Computed values

crystal & space group & system & lab value & theory & remark & result \\
\hline
Be$_{16}$BC$_7$ & Fm$\bar{3}$m, no. 225 & - & - & r2SCAN & - & density 2.41 g/cc; ΔE vs. competing phases 40 meV per atom; atomization energy per atom 5.23 eV per atom; N(E$_F$) 0.10 per eV per atom \\
HfNb$_2$S$_9$ & P2$_1$/m, no. 11 & wavelength: 633, thickness: 10 & - & r2SCAN & - & smallest principal plasma frequency ħω_p 0.67 eV; second-largest principal plasma energy ħω_p as a fraction of the largest 0.42; reflectivity R(λ = 633 nm) 32 %; localized surface plasmon resonance quality factor −ε$_1$/ε$_2$ at 633 nm 0.00; CIELAB L* 62; a* value 2 \\
SrNd$_3$Te$_4$ & Pm$\bar{3}$m, no. 221 & - & - & r2SCAN & - & formation enthalpy -1.73 eV per atom \\
DyFeB$_4$ & P2/m, no. 10 & - & - & r2SCAN+DMFT at 600 K with a fixed double counting & 4f levels left out & T$_{vis}$ of a 10 nm metal film from DMFT 31 %; calculated paramagnetic-state gap in the dynamical mean-field theory calculation of optical properties 0.0 eV; DMFT optical spectral weight below 0.5 eV relative to band theory 96 %; DMFT-calculated linear absorption coefficient for 5000 nm light 23.8 per μm; DMFT reflectance at 5000 nm 83 %; flat-surface solar absorptivity calculated by DMFT 53 % \\
SnGeSi4 & R-3m & - & - & HSE06 & - & calculated direct band gap 0.70 eV \\
niobium(IV) sulfide & P6$_3$mc, no. 186 & - & NbS2 (phase not stated): density 4.4 g/cm³ & rev-vdW-DF2 & - & density 4.49 g/cc; ΔE vs. competing phases 42 meV per atom; N(E$_F$) 0.61 per eV per atom \\
Zr$_4$Pd$_2$N(110) surface & Fd$\bar{3}$m, no. 227 & - & - & r2SCAN & - & surface formation energy 2.04 J/m² \\
SrLa$_2$O$_4$ & Pnma, no. 62 & - & - & r2SCAN & without LO-TO splitting & highest Γ-point phonon frequency 559 cm-1 \\